With r2SCAN shifted to the HSE06 gap, we obtain for Ca2PuO4 (Pbam) an onset of direct absorption at 1 per μm of 3.60 eV, a theoretical onset above band gap of 0.08 eV, an onset of direct absorption at 10 per μm of 5.04 eV, a direct absorption at 589 nm of 0.00 per μm and an efficiency of an ideal solar cell 0.5 μm thick by direct absorption of 0.8 %. With r2SCAN+rVV10 shifted to the HSE06 gap, we obtain for K2SiO2(OH)2·5H2O (P21) an onset of direct absorption at 1 per μm of 7.16 eV, a theoretical onset above band gap of 0.66 eV, an onset of direct absorption at 10 per μm of 8.13 eV, a direct absorption at 589 nm of 0.00 per μm and an efficiency of an ideal solar cell 0.5 μm thick by direct absorption of 0.0 %. With r2SCAN shifted to the HSE06 gap, we obtain for germanium disulfide (I-42d) an onset of direct absorption at 1 per μm of 3.94 eV, a theoretical onset above band gap of 0.24 eV, an onset of direct absorption at 10 per μm of 4.11 eV, a direct absorption at 589 nm of 0.00 per μm and an efficiency of an ideal solar cell 0.5 μm thick by direct absorption of 0.1 %. Calculations on BaBe2Cl6 (C2/c) with r2SCAN+rVV10 shifted to the HSE06 gap yield an onset of direct absorption at 1 per μm of 6.64 eV, a theoretical onset above band gap of 0.41 eV, an onset of direct absorption at 10 per μm of 7.23 eV, a direct absorption at 589 nm of 0.00 per μm and an efficiency of an ideal solar cell 0.5 μm thick by direct absorption of 0.0 %. With r2SCAN+rVV10 shifted to the HSE06 gap, we obtain for C12H16Br2CuN4O4 (P21/c) an onset of direct absorption at 1 per μm of 4.82 eV, a theoretical onset above band gap of 0.88 eV, an onset of direct absorption at 10 per μm of 5.50 eV, a direct absorption at 589 nm of 0.00 per μm and an efficiency of an ideal solar cell 0.5 μm thick by direct absorption of 0.0 %. Calculations on CoSc2IO8 (Cmmm) with r2SCAN shifted to the HSE06 gap yield an onset of direct absorption at 1 per μm of 3.55 eV, a theoretical onset above band gap of 0.32 eV, an onset of direct absorption at 10 per μm of 4.08 eV, a direct absorption at 589 nm of 0.00 per μm and an efficiency of an ideal solar cell 0.5 μm thick by direct absorption of 1.0 %. Calculations on InWO4F (C2/m) with r2SCAN shifted to the HSE06 gap yield an onset of direct absorption at 1 per μm of 6.27 eV, a theoretical onset above band gap of 0.15 eV, an onset of direct absorption at 10 per μm of 6.36 eV, a direct absorption at 589 nm of 0.00 per μm and an efficiency of an ideal solar cell 0.5 μm thick by direct absorption of 0.0 %. With r2SCAN shifted to the HSE06 gap, we obtain for SrSnSiS4 (P21/m) an onset of direct absorption at 1 per μm of 3.27 eV, a theoretical onset above band gap of 0.52 eV, an onset of direct absorption at 10 per μm of 3.55 eV, a direct absorption at 589 nm of 0.00 per μm and an efficiency of an ideal solar cell 0.5 μm thick by direct absorption of 2.3 %. Calculations on calcite-type sodium nitrate with r2SCAN shifted to the HSE06 gap yield an onset of direct absorption at 1 per μm of 5.71 eV, a theoretical onset above band gap of 0.56 eV, an onset of direct absorption at 10 per μm of 6.36 eV, a direct absorption at 589 nm of 0.00 per μm and an efficiency of an ideal solar cell 0.5 μm thick by direct absorption of 0.0 %. With r2SCAN shifted to the HSE06 gap, we obtain for manganese phosphorus trisulfide (P21/c) an onset of direct absorption at 1 per μm of 3.45 eV, a theoretical onset above band gap of 0.28 eV, an onset of direct absorption at 10 per μm of 3.73 eV, a direct absorption at 589 nm of 0.00 per μm and an efficiency of an ideal solar cell 0.5 μm thick by direct absorption of 1.4 %. With r2SCAN+rVV10 shifted to the HSE06 gap, we obtain for K6AuBr5 (C2/m) an onset of direct absorption at 1 per μm of 4.65 eV, a theoretical onset above band gap of 0.03 eV, an onset of direct absorption at 10 per μm of 4.69 eV, a direct absorption at 589 nm of 0.00 per μm and an efficiency of an ideal solar cell 0.5 μm thick by direct absorption of 0.0 %. Calculations on ZnNiP2O7 (P-1) with r2SCAN+U shifted to the HSE06 gap yield an onset of direct absorption at 1 per μm of 5.25 eV, a theoretical onset above band gap of 0.16 eV, an onset of direct absorption at 10 per μm of 7.19 eV, a direct absorption at 589 nm of 0.00 per μm and an efficiency of an ideal solar cell 0.5 μm thick by direct absorption of 0.0 %. With r2SCAN shifted to the HSE06 gap, we obtain for Na4WO5 (P-1) an onset of direct absorption at 1 per μm of 5.12 eV, a theoretical onset above band gap of 0.08 eV, an onset of direct absorption at 10 per μm of 5.36 eV, a direct absorption at 589 nm of 0.00 per μm and an efficiency of an ideal solar cell 0.5 μm thick by direct absorption of 0.0 %. Calculations on C24H40N2O4 (P-1) with r2SCAN+rVV10 shifted to the HSE06 gap yield an onset of direct absorption at 1 per μm of 4.94 eV, a theoretical onset above band gap of 0.06 eV, an onset of direct absorption at 10 per μm of 5.31 eV, a direct absorption at 589 nm of 0.00 per μm and an efficiency of an ideal solar cell 0.5 μm thick by direct absorption of 0.0 %. Calculations on KLiGeO3 (Cmcm) with r2SCAN shifted to the HSE06 gap yield an onset of direct absorption at 1 per μm of 5.60 eV, a theoretical onset above band gap of 0.23 eV, an onset of direct absorption at 10 per μm of 6.58 eV, a direct absorption at 589 nm of 0.00 per μm and an efficiency of an ideal solar cell 0.5 μm thick by direct absorption of 0.0 %. Calculations on Na2N2O3·H2O (Pbcm) with r2SCAN shifted to the HSE06 gap yield an onset of direct absorption at 1 per μm of 4.56 eV, a theoretical onset above band gap of 0.12 eV, an onset of direct absorption at 10 per μm of 4.77 eV, a direct absorption at 589 nm of 0.00 per μm and an efficiency of an ideal solar cell 0.5 μm thick by direct absorption of 0.0 %. With r2SCAN+rVV10 shifted to the HSE06 gap, we obtain for RbTlI2 (R-3m) an onset of direct absorption at 1 per μm of 4.05 eV, a theoretical onset above band gap of 0.22 eV, an onset of direct absorption at 10 per μm of 4.49 eV, a direct absorption at 589 nm of 0.00 per μm and an efficiency of an ideal solar cell 0.5 μm thick by direct absorption of 0.1 %. With r2SCAN+rVV10 shifted to the HSE06 gap, we obtain for CuCr2O7·2H2O (P21/c) an onset of direct absorption at 1 per μm of 3.51 eV, a theoretical onset above band gap of 0.07 eV, an onset of direct absorption at 10 per μm of 3.61 eV, a direct absorption at 589 nm of 0.00 per μm and an efficiency of an ideal solar cell 0.5 μm thick by direct absorption of 1.1 %. Calculations on Mg3Mn3(AsO4)4 (P21/c) with r2SCAN+U shifted to the HSE06 gap yield an onset of direct absorption at 1 per μm of 4.62 eV, a theoretical onset above band gap of 0.97 eV, an onset of direct absorption at 10 per μm of 5.75 eV, a direct absorption at 589 nm of 0.00 per μm and an efficiency of an ideal solar cell 0.5 μm thick by direct absorption of 0.0 %. With r2SCAN shifted to the HSE06 gap, we obtain for ordered Mg0.5Zn0.5F2 (Pnc2) an onset of direct absorption at 1 per μm of 8.39 eV, a theoretical onset above band gap of 1.07 eV, an onset of direct absorption at 10 per μm of 8.94 eV, a direct absorption at 589 nm of 0.00 per μm and an efficiency of an ideal solar cell 0.5 μm thick by direct absorption of 0.0 %. With r2SCAN+U shifted to the HSE06 gap, we obtain for LiLa4CoO8 (Cmmm) an onset of direct absorption at 1 per μm of 3.57 eV, a theoretical onset above band gap of 0.16 eV, an onset of direct absorption at 10 per μm of 4.15 eV, a direct absorption at 589 nm of 0.00 per μm and an efficiency of an ideal solar cell 0.5 μm thick by direct absorption of 0.9 %. With r2SCAN shifted to the HSE06 gap, we obtain for Ca6N3HCl2 (P-3m1) an onset of direct absorption at 1 per μm of 3.44 eV, a theoretical onset above band gap of 0.16 eV, an onset of direct absorption at 10 per μm of 3.71 eV, a direct absorption at 589 nm of 0.00 per μm and an efficiency of an ideal solar cell 0.5 μm thick by direct absorption of 1.8 %. Calculations on MgCoF5 (P21/c) with r2SCAN+U shifted to the HSE06 gap yield an onset of direct absorption at 1 per μm of 4.12 eV, a theoretical onset above band gap of 0.04 eV, an onset of direct absorption at 10 per μm of 4.72 eV, a direct absorption at 589 nm of 0.00 per μm and an efficiency of an ideal solar cell 0.5 μm thick by direct absorption of 0.0 %. Calculations on Cs4Ag6S5 (P31m) with r2SCAN+rVV10 shifted to the HSE06 gap yield an onset of direct absorption at 1 per μm of 3.43 eV, a theoretical onset above band gap of 0.28 eV, an onset of direct absorption at 10 per μm of 3.76 eV, a direct absorption at 589 nm of 0.00 per μm and an efficiency of an ideal solar cell 0.5 μm thick by direct absorption of 1.4 %. With r2SCAN+rVV10 shifted to the HSE06 gap, we obtain for C18H16O5 (P-1) an onset of direct absorption at 1 per μm of 3.83 eV, a theoretical onset above band gap of 0.02 eV, an onset of direct absorption at 10 per μm of 3.95 eV, a direct absorption at 589 nm of 0.00 per μm and an efficiency of an ideal solar cell 0.5 μm thick by direct absorption of 0.2 %. With r2SCAN shifted to the HSE06 gap, we obtain for AcGaZrO5 (C2/c) an onset of direct absorption at 1 per μm of 5.72 eV, a theoretical onset above band gap of 0.13 eV, an onset of direct absorption at 10 per μm of 6.49 eV, a direct absorption at 589 nm of 0.00 per μm and an efficiency of an ideal solar cell 0.5 μm thick by direct absorption of 0.0 %. Calculations on Fr2BeTe2 (Ibam) with r2SCAN+rVV10 shifted to the HSE06 gap yield an onset of direct absorption at 1 per μm of 3.00 eV, a theoretical onset above band gap of 0.26 eV, an onset of direct absorption at 10 per μm of 3.34 eV, a direct absorption at 589 nm of 0.00 per μm and an efficiency of an ideal solar cell 0.5 μm thick by direct absorption of 4.3 %. With r2SCAN shifted to the HSE06 gap, we obtain for dicalcium silicate (C2/c) an onset of direct absorption at 1 per μm of 6.75 eV, a theoretical onset above band gap of 0.75 eV, an onset of direct absorption at 10 per μm of 7.39 eV, a direct absorption at 589 nm of 0.00 per μm and an efficiency of an ideal solar cell 0.5 μm thick by direct absorption of 0.0 %. With r2SCAN shifted to the HSE06 gap, we obtain for LaAgF4 (P4/mmm) an onset of direct absorption at 1 per μm of 6.23 eV, a theoretical onset above band gap of 1.40 eV, an onset of direct absorption at 10 per μm of 7.19 eV, a direct absorption at 589 nm of 0.00 per μm and an efficiency of an ideal solar cell 0.5 μm thick by direct absorption of 0.0 %. With r2SCAN shifted to the HSE06 gap, we obtain for In2WO6 (P212121) an onset of direct absorption at 1 per μm of 4.37 eV, a theoretical onset above band gap of 0.16 eV, an onset of direct absorption at 10 per μm of 4.60 eV, a direct absorption at 589 nm of 0.00 per μm and an efficiency of an ideal solar cell 0.5 μm thick by direct absorption of 0.0 %. With r2SCAN shifted to the HSE06 gap, we obtain for LiCeOTe (P4/nmm) an onset of direct absorption at 1 per μm of 3.11 eV, a theoretical onset above band gap of 0.30 eV, an onset of direct absorption at 10 per μm of 5.13 eV, a direct absorption at 589 nm of 0.00 per μm and an efficiency of an ideal solar cell 0.5 μm thick by direct absorption of 2.6 %. With r2SCAN+rVV10 shifted to the HSE06 gap, we obtain for C8H8AgN3O3 (P-1) an onset of direct absorption at 1 per μm of 3.91 eV, a theoretical onset above band gap of 0.10 eV, an onset of direct absorption at 10 per μm of 4.03 eV, a direct absorption at 589 nm of 0.00 per μm and an efficiency of an ideal solar cell 0.5 μm thick by direct absorption of 0.1 %.